Calculated properties

[r2SCAN+SOC] Ga6PAs5 (No. 146), neutral P-on-As antisite defect (PAs) (site 1 of 3), pure-element reservoirs, 24-atom supercell (remark: doubtful: it includes the strain energy of another functional's geometry): defect formation energy = -0.08 eV
[r2SCAN+D3(BJ)] ZrSnPt3Se10 (No. 156), substitutional Bi on the Se site (BiSe) (site 7 of 10), sublattice concentration 1/30: substitution energy = 0.54 eV
[HSE] Ti5Rh3 (No. 229), neutral Rh vacancy defect (VRh), 32-atom supercell, Rh-rich conditions (remark: doubtful: it includes the strain energy of another functional's geometry): defect formation energy = 3.03 eV
[HSE] Rh4CuNiAl6 (No. 12): energy of formation = -1.03 eV per atom
[PET-OMat-S (machine-learned potential)] KNaZnO2 (No. 15), (001) slab, film 6.7 angstroms in thickness: surface energy = 0.42 J/m²
[HSE03] CaMgAl (No. 189), (10-10) slab, film 6.8 angstroms in thickness (remark: doubtful: it includes the strain energy of another functional's geometry): surface energy = 0.91 J/m²
[r²SCAN] Mo2CoB2 (No. 71), (100) slab, film 7.9 angstroms in thickness (remark: doubtful: the cells may differ in a second way, such as a distortion that only some of them made, so their differences needn't come from the stated change): surface energy = 3.92 J/m²
[rev-vdW-DF2] La4PoTe3 (No. 221): bulk modulus = 57 GPa